When an extra Al atom in amorphous SiO2 (charge 0, mean over cells) is calculated with DFT-r2SCAN (remark: a learned potential made the glass), the Bader charge of Al (at the start of migration) is 2.48 e, the net spin moment (at the start of migration) is 1 μB, the distance from Al to its nearest atom (at the start of migration) is 1.71 Å and the strain energy of the glass (at the start of migration) is 10.36 eV. When Al on Ta's site in amorphous TaC (mean over sites) is calculated with DFT-r2SCAN (remark: a learned potential made the glass), the Bader charge of Al is 2.06 e, the Bader volume of Al is 6.2 Å³, the magnetic moment of Al is 0.0 μB and the distance from Al to its nearest atom is 2.09 Å.